rhombohedral LiSbTe2 (R-3m, #166) by r2SCAN+rVV10 → V/N 28 Å³ per atom
monoclinic CaGaGeO6Y (P21, #4) by r2SCAN+rVV10 → shear modulus G 102 GPa, Young's modulus 261 GPa
trigonal Ca36IrN11Te18 (P321, #150) by HSEsol → formation energy from the elements -1.4 eV atom⁻¹
tetragonal As3CuGa4S2 (I-4m2, #119) by r2SCAN → Eb (hydrogenic donor) 6.4 meV, orbit radius of a donor electron in the hydrogenic model 87.3 Å, ε_static (point-charge screening) 13.0
orthorhombic La2NiSi (Pmc21, #26) by r2SCAN → bulk elastic modulus 65 GPa
hexagonal Cr5ScTe9 (P6322, #182) by r2SCAN+rVV10 → formation energy from the elements -0.5 eV atom⁻¹
tetragonal CdMgTe2 (P-4m2, #115) by r2SCAN → bulk elastic modulus 39 GPa
rhombohedral F2N8Y5Zr4 (R-3m, #166) by r2SCAN+rVV10 → formation energy from the elements -2.3 eV atom⁻¹